DFT results

When the second intermediate in the aqueous cleavage of the Si-N bond of Si(NH2)3-N(CH3)2 (a cluster model of SiCN) by water (helped by H3PO4) (3 further explicit waters, etchant at 1 mol/L, associative path; at this point: adduct) is calculated with B3LYP-D4/C-PCM, the Si–N distance to the leaving group is 1.968 Å, the interatomic distance between Si and O in the new bond is 1.646 Å and the angle θ between the newly formed bond and the bond to the leaving group (LG) is 91 deg.

We ran B3LYP-D4/C-PCM on the second transition state in the aqueous cleavage of the Si-N bond of SiH-NH at a corner of the cage Si4(NH)6, whose other corners bear H (a cluster model of silicon nitride) by HF (3 further explicit waters, etchant at 1 mol/L, associative path; at this point: Si-N breaks) and found that its Si–N distance to the leaving group is 2.434 Å and its imag. freq. (abs. value) is 92 1/cm.

When the first intermediate in the aqueous cleavage of the Si-N bond of Si(NH2)3-NH2 (a cluster model of silicon nitride) by OH⁻ (3 further explicit waters, etchant at 1 mol/L, associative path; at this point: adduct) is calculated with B3LYP-D4/C-PCM, the Si–N distance to the leaving group is 1.791 Å, the interatomic distance between Si and O in the new bond is 1.820 Å and the angle θ between the newly formed bond and the bond to the leaving group (LG) is 90 deg.

When the gas-phase reaction Si(CH3)3(NHSi(CH3)3) + Si(O)(OSiH3)2 → Si(CH3)3(NHSi(OSiH3)2(OSi(CH3)3)) (second reactant: a molecular model of a silanone, which is an Si=O; surface modeled: silica) is calculated with ωB97X-D3(BJ), the product Si-N distance for the bond that was broken is 4.30 Å, the MBO(Si···N) for the cleaved bond in the product is 0.00, the d(Si–O) of the new bond in the product is 1.66 Å, the Mayer bond order (MBO) of the newly formed Si–O bond in the product is 1.04, the d(Si–N) of the new bond in the product is 1.70 Å and the Mayer bond order (MBO) of the newly formed Si–N bond in the product is 1.21.

We ran B3LYP-D4/C-PCM on the first transition state in the aqueous cleavage of the Si-N bond of Si(OH)3-N(SiH3)2 (a cluster model of silicon nitride) by OH⁻ with N(CH3)4⁺ (3 further explicit waters, etchant at 1 mol/L, its parts already together, associative path; at this point: Si-O forms) and found that its Si–N distance to the leaving group is 1.768 Å, its imag. freq. (abs. value) is 175 1/cm, its Si···O distance for the bond being formed is 2.383 Å and its angle of the bond being formed to the leaving-group bond is 177 deg.

We ran B3LYP-D4/C-PCM on IM2 along the aqueous-phase pathway for Si–N bond breaking by the HF2⁻ anion in the Si(NH2)2(OH)-N(SiH3)2 cluster model of silicon nitride (3 further explicit waters, etchant at 1 mol/L, associative path; at this point: adduct) and found that its Si–N distance to the leaving group is 1.778 Å, its interatomic distance between Si and F in the new bond is 1.725 Å and its angle θ between the newly formed bond and the bond to the leaving group (LG) is 95 deg.

When the first intermediate of Si-N bond cleavage by HF2⁻ in the silicon nitride cluster model Si(NHSiH3)2(NH2)-NH2 in aqueous solution (3 further explicit waters, etchant at 1 mol/L, associative path; at this point: adduct) is calculated with B3LYP-D4/C-PCM, the Si–N distance to the leaving group is 1.748 Å, the interatomic distance between Si and F in the new bond is 1.741 Å and the angle θ between the newly formed bond and the bond to the leaving group (LG) is 92 deg.